Computed values

According to r2SCAN+rVV10, the (10-11) face of rhombohedral Pd3S8 (R-3, no. 148) has a surface energy of 0.5 J/m².
At the the study of adsorption in HSE06+D4 (starting from r2SCAN's structures) level, the (107) face of tetragonal Th3Cu4P4O2 (I4/mmm, no. 139) shows an adsorption energy of H by HSE06+D4 of -0.56 eV.
At the r2SCAN+rVV10 level, the (10-10) face of trigonal Na2Ga4O7 (P-31m, no. 162) shows an ionization potential of 6.1 eV.
According to r²SCAN, a neutral S vacancy in 1T-PtS2 (P-3m1) (S-rich) has a formation energy of 2.0 eV.
At the r2SCANh level, ScAsTe (P4/nmm) shows a theoretical band gap of 0.0 eV.
According to r²SCAN, rhombohedral CsMn4S8 (R-3m, no. 166) (remark: the magnetic order is undecided) has a largest atomic moment of 3.45 μB, a magnetisation of 0.17 T, a size of the spin polarisation at Fermi level of 42 % and a lead of parallel spins over the best other order of -13 meV per magnetic atom.
According to r²SCAN, orthorhombic LiGdO2 (Pnma, no. 62) has a net magnetic moment of 0.0 μB per atom.
According to r2SCAN+rVV10, the (100) surface of CuCdAlTe3 (Cm) (remark: may be polar) has a surface energy of 0.5 J/m².
At the r²SCAN level, the (110) surface of GaAl3As4 (P-43m) shows a surface energy of 0.8 J/m².
According to r²SCAN, tetragonal GdFe2Si2 (I4/mmm, no. 139) has a volume of 16 Å³ per atom.
At the r²SCAN level, monoclinic Li2FeGaO4 (Pc, no. 7) shows a net magnetic moment of 0.0 μB per atom.
At the r²SCAN level, HfCuGa (P63/mmc) shows a formation energy of -0.4 eV per atom.
At the r2SCAN+rVV10 level, monoclinic MgCd2Te3 (Cc, no. 9) shows a density of 5.11 g/cm³, an energy above competing phases of 1 meV/atom and a cohesive energy of 2.67 eV/atom.
According to r²SCAN, tetragonal Nb4VSi3 (I4/mcm, no. 140) has a density of 6.81 g/cm³, an energy above competing phases of -17 meV/atom, a cohesive energy of 6.29 eV/atom and a states at Fermi level of 0.41 per eV per atom.
At the r2SCAN+rVV10 level, orthorhombic FeSi2 shows an elongation of the equilibrium shape of 1.02, a flatness of the equilibrium shape of 1.03, a share of the equilibrium shape on its main form of face of 32 %, a mean surface energy of the equilibrium shape of 2.324 J/m², a formation energy of a 5 nm particle of -0.077 eV per atom and a sphericity of the equilibrium shape of 0.92.
According to r2SCANh, monoclinic CaZn15Si16As16P16 (C2, no. 5) has a theoretical band gap with spin-orbit coupling of 1.90 eV, a density of 4.03 g/cm³ and an energy above competing phases of 34 meV/atom.
At the HSE level, orthorhombic Al2GeO5 (Cmcm, no. 63) shows a volume of 10 Å³ per atom.
At the r²SCAN level, the (10-10) face of hexagonal HfN (P63/mmc, no. 194) (remark: on (10−10), next to Hf) shows a barrier to splitting adsorbed H2O in r2SCAN of 0.22 eV, a transition-state energy for splitting H2O in r2SCAN of -0.645 eV and an energy of H2O's fragments side by side in r2SCAN of -4.11 eV.
At the r²SCAN level, orthorhombic Nb3V5 (Cmmm, no. 65) (remark: the magnetic order is undecided) shows a net magnetic moment of 0.0 μB per atom.
According to HSE, tetragonal CaAs2S2F4 (I4/mmm, no. 139) has a theoretical least direct gap of 1.85 eV.
At the r²SCAN level, the (130) face of orthorhombic Hf3ZnO (Cmcm, no. 63) shows a work function of 3.9 eV.
According to r2SCAN+rVV10, the (21-31) surface of SrPd3In2 (P6/mmm) has a surface energy of 1.3 J/m².
At the r2SCANh level, orthorhombic BaHf4N6 (Cmcm, no. 63) shows a net magnetic moment of 0.0 μB per atom.
At the r2SCAN+rVV10 level, ScInTe3 (Cmc21) shows a shear modulus of 14 GPa and a Young's modulus of 36 GPa.